First-principles data

WSc3B7 (space group Cmcm) / DFT-r2SCAN / heat of formation: -0.78 eV/atom